crystal; system; method; remark; result
the reaction MoOI2* → MoI2* + O* on Mo(110); -; rev-vdW-DF2; the saddle has no imaginary mode on a rigid slab; "dTS(Mo-O), breaking bond 2.88 Å; net Bader charge of the adsorbate at the transition state -1.69 e; E_ZPE(TS) − E_ZPE(IS) -0.01 eV"
surface reaction HCN_ads → CH_ads + N_ads on single-crystal W(110); -; RPBE//rev-vdW-DF2; -; "forward barrier Ea,fwd, referenced to the adsorbed reactant 0.98 eV; TS energy vs. gas-phase reactant -1.89 eV"
gaseous TaEtCl⁻; triplet, anion of: chloro(ethyl)tantalum; ωB97X-D3(BJ); a ground state's spin is unsure; ZPE 1.704 eV
gaseous nPr; name: propyl radical; ωB97M-V without VV10//ωB97X-D3(BJ); -; electric dipole moment 0.35 D
CO adsorbed on hydroxylated wurtzite ZnO(10-10), with 3.0 terminal OH, 3.0 bridging OH and 3.0 H2O per nm²; coverage 0.75 per nm², intact; r2SCAN+rVV10; at best metastable, as a reacted form is lower in r2SCAN+rVV10; "Bader net charge on the adsorbed molecule or its fragments -0.01 e; vacuum-level change caused by the adsorbate -0.02 eV"
CH2NC adsorbed on the Ni/Si-terminated NiSi(111) surface; -; r2SCAN+rVV10//rev-vdW-DF2; the same calculation in rev-vdW-DF2 missed its lab check; formation energy relative to CH4(g), NH3(g) and H2(g) 2.86 eV
gas-phase dissociative ionization e⁻ + EtPO3H2 → CH3CH2P(O)OH + OH⁺ + 2 e⁻; parent molecule: ethylphosphonic acid; B2GP-PLYP-D3(BJ)//ωB97X-D3(BJ); not checked against measurements; thermochemical onset at 0 K 17.96 eV
amorphous SiO2 with 4.1 OH per nm²; "C atom (in C6H16NSi; bonded to 3 H and C; one of 2 alike) of the adsorbed product of the step O-H* + SiMe3(NEt2) → O-SiMe2(NEt2)* + CH4, coverage 0.69 per nm²"; HSE06 ΔSCF on r2SCAN+rVV10 geometries; "not checked against measurements; one small patch, and a learned potential made the glass; the surface is metastable, as it has a lower form; the product may have lower forms"; core-level C 1s binding-energy shift (relative to C bonded to 3 H and C in gaseous SiMe3(NEt2)) -0.16 eV